Computed values

[r2SCAN-L] SrIrNi intermetallic [Imma], [100] axis strained uniaxially by +1.6%: density of states within about 0.2 eV of the Fermi level = 0.766 states/eV per atom
[revTPSS] CoTi3Cu4 intermetallic [P4mm], with the lattice vectors of CoNi3Cu4: density of states within about 0.2 eV of the Fermi level = 0.931 states/eV per atom
[DFT-PBEsol] La2Ru3CoAl4 intermetallic [P-4m2]: density of states within about 0.2 eV of the Fermi level = 0.511 states/eV per atom, shear modulus (Hill average) = 24.69 GPa, Young's modulus (Hill average) = 68.85 GPa, elastic constant C11 = 158.7 GPa, elastic constant C12 = 106.6 GPa, elastic constant C13 = 73.23 GPa
[DFT (LDA)] ordered HfS1.5Se0.5 [Fmm2], at a pressure of 12 GPa: density of states within about 0.2 eV of the Fermi level = 0.436 states/eV per atom
[DFT (r2SCAN)] Mg4RhPd2Ag intermetallic [R-3m], (0001) biaxial strain, ε = +3%: density of states within about 0.2 eV of the Fermi level = 0.412 states/eV per atom, energy relative to the unstrained cell = 17.65 meV/atom, mean in-plane stress, positive in tension = 5.690 GPa
[DFT-PBEsol] NaSnBi intermetallic [P63mc], with the lattice vectors of NaSnSb: density of states within about 0.2 eV of the Fermi level = 0.125 states/eV per atom
[PBEsol+SOC] CsBe4As2P [C2/m]: density of states within about 0.2 eV of the Fermi level = 0.057 states/eV per atom
[DFT-PBEsol] Pt3HgIn2 intermetallic [P4/mmm], (001) biaxial strain, ε = +1.5%: density of states within about 0.2 eV of the Fermi level = 0.460 states/eV per atom, mean in-plane stress, positive in tension = 0.725 GPa
[AM05] cobalt silicide (Co3Si) [P63/mmc], [0001] axis strained uniaxially by +3%: density of states within about 0.2 eV of the Fermi level = 1.205 states/eV per atom
[HISS] Mg2CdY3Cu3 intermetallic [Amm2], (001) biaxial strain, ε = -2.25%: density of states within about 0.2 eV of the Fermi level = 0.603 states/eV per atom, energy relative to the unstrained cell = 7.288 meV/atom, mean in-plane stress, positive in tension = -2.354 GPa
[DFT (r2SCAN)] Pd7In [I4/mmm], -4.5% uniaxial strain along [001], other dimensions held: density of states within about 0.2 eV of the Fermi level = 1.131 states/eV per atom, uniaxial stress, positive in tension = -10.75 GPa
[MVS] PdCu8 [I4/mmm], +1.2% uniaxial strain along [001] (remark: doubtful: the k-mesh, or the interpolation on it, may be too coarse): density of states within about 0.2 eV of the Fermi level = 0.274 states/eV per atom
[r2SCAN+SOC] Zr5TiGa2C2 [Amm2]: density of states within about 0.2 eV of the Fermi level = 0.665 states/eV per atom
[DFT (LDA)] Ti4WMn5 intermetallic [P4/mmm]: density of states within about 0.2 eV of the Fermi level = 0.920 states/eV per atom, largest spin moment on one atom = 0.000 μB
[BEEF-vdW] CoCuIn intermetallic [I4mm], at a pressure of 12 GPa: density of states within about 0.2 eV of the Fermi level = 0.606 states/eV per atom, mean Fermi velocity = 3.270 10⁵ m/s
[DFT (LDA)] SrHg2Sn2 intermetallic [P21/m]: density of states within about 0.2 eV of the Fermi level = 0.232 states/eV per atom
[DFT (LDA)] HfIr3 intermetallic [Pm-3m], at a pressure of 2 GPa: density of states within about 0.2 eV of the Fermi level = 0.667 states/eV per atom, mean Fermi velocity = 5.268 10⁵ m/s, shear modulus (Hill average) = 180.1 GPa, Young's modulus (Hill average) = 457.7 GPa, elastic constant C11 = 487.6 GPa, elastic constant C12 = 255.6 GPa
[AM05] vanadium boride (V2B) [I4/mcm], at a pressure of 10 GPa: density of states within about 0.2 eV of the Fermi level = 0.591 states/eV per atom
[DFT (r2SCAN)] KAsNb2O6 [Amm2], at a pressure of 6 GPa: density of states within about 0.2 eV of the Fermi level = 0.397 states/eV per atom
[DFT-PBEsol] calcium yttrium gallium oxide (CaY2GaO) [P4/mmm]: density of states within about 0.2 eV of the Fermi level = 0.391 states/eV per atom, shear modulus (Hill average) = 57.95 GPa, Young's modulus (Hill average) = 140.5 GPa, elastic constant C11 = 176.3 GPa, elastic constant C12 = 45.29 GPa, elastic constant C13 = 35.84 GPa
[DFT (r2SCAN)] Nb4Pd3 [P6/mmm]: density of states within about 0.2 eV of the Fermi level = 0.803 states/eV per atom, shear modulus (Hill average) = 104.0 GPa, Young's modulus (Hill average) = 267.0 GPa, elastic constant C11 = 376.9 GPa, elastic constant C12 = 128.8 GPa, elastic constant C13 = 114.8 GPa
[DFT-PBEsol] PdZnO2 [R-3m], +5.4% shear strain between [1-100] and [0001]: density of states within about 0.2 eV of the Fermi level = 0.676 states/eV per atom, mean Fermi velocity = 3.742 10⁵ m/s, energy relative to the unstrained cell = 4.913 meV/atom, shear stress = 2.506 GPa
[DFT-PBEsol] palladium silicide (Pd5Si) [Cmmm]: density of states within about 0.2 eV of the Fermi level = 0.545 states/eV per atom
[PBEsol+SOC] lutetium osmium germanide (LuOs2Ge2) [I4/mmm]: density of states within about 0.2 eV of the Fermi level = 0.669 states/eV per atom
[MS-B86bl] Ni3Au2AgPb2 intermetallic [Amm2]: density of states within about 0.2 eV of the Fermi level = 0.692 states/eV per atom
[OFR2] yttrium copper selenide (Y2Cu2Se) [P-6m2], with the lattice vectors of Y2Cu2Te: density of states within about 0.2 eV of the Fermi level = 0.581 states/eV per atom
[mBEEF] TaMo2S3Se3 [Cm]: density of states within about 0.2 eV of the Fermi level = 0.209 states/eV per atom
[vdW-DF-C09] NbNi intermetallic [Pmma], [001] axis strained uniaxially by +1.2%: density of states within about 0.2 eV of the Fermi level = 1.085 states/eV per atom, mean Fermi velocity = 2.977 10⁵ m/s
[rVV10] Ag2IrBr6 [R-3]: density of states within about 0.2 eV of the Fermi level = 0.957 states/eV per atom, shear modulus (Hill average) = 9.79 GPa, Young's modulus (Hill average) = 26.19 GPa, elastic constant C11 = 51.44 GPa, elastic constant C12 = 29.38 GPa, elastic constant C13 = 16.32 GPa
[r2SCAN+rVV10] 1T-CrTe2 [P-3m1]: density of states within about 0.2 eV of the Fermi level = 0.435 states/eV per atom, mean Fermi velocity = 6.200 10⁵ m/s, spin polarisation near the Fermi level = 28.82 %, largest spin moment on one atom = 3.105 μB
[DFT (r2SCAN)] Mn2Cu3 intermetallic [I4/mmm], with the lattice vectors of Mn2Au3: density of states within about 0.2 eV of the Fermi level = 0.461 states/eV per atom, spin polarisation near the Fermi level = -27.08 %, largest spin moment on one atom = 4.220 μB
[DFT (LDA)] δ-Pd2Al3 [P-3m1], +3.38% shear strain between [0001] and [11-20]: density of states within about 0.2 eV of the Fermi level = 0.234 states/eV per atom